Computed values

We ran PET-OMat-S+D3(BJ) (machine-learned potential) on monoclinic ordered Mg₀.₂₅Hg₀.₂₅Zn₀.₅Te₀.₂₅Se₀.₇₅ in Cm and found that its Voigt–Reuss–Hill shear modulus is 18.73 GPa, its Young's modulus (Voigt–Reuss–Hill average) is 50.05 GPa, its highest Γ-point phonon frequency of the simulation cell is 306.0 cm^-1, its ΔH_mix relative to MgHgZn₂Se₄ (I4̄2m) and MgHgZn₂Te₄ (I4̄2m) is 7.518 meV per atom, its ν_VRH is 0.337 and its longitudinal wave speed c_L in a polycrystal is 3.665 km/s.
We ran MACE-MPA-0 (machine-learned potential) on Ni3CuSn3 in Cm and found that its Voigt–Reuss–Hill shear modulus is 33.54 GPa, its Young's modulus (Voigt–Reuss–Hill average) is 90.04 GPa, its ν_VRH is 0.342, its longitudinal wave speed c_L in a polycrystal is 4.082 km/s, its transverse acoustic velocity v_T in polycrystalline form is 2.000 km/s and its Debye temperature from elastic constants is 260.8 K.